First-principles data

amorphous SiO2 with 4.1 OH per nm², band of the antisymmetric C-H stretch of CH3 bonded to N (the higher in wavenumber of 2 such; one mode per cell) at the reacting site after the step (O)2Hf(NEtMe)2* + H2O → (O)2Hf(NEtMe)(OH)* + HNEtMe (earlier: Hf(NEtMe)4 binds at O-H and loses NEtMe as HNEtMe, then the grafted group loses NEtMe as HNEtMe to another O-H), 1.5 nm² cell / rev-vdW-DF2 (remark: such values missed their lab check in r2SCAN+rVV10; one small patch, and a learned potential made the glass; the product may have lower forms) / harmonic normal-mode frequency 2998 cm^-1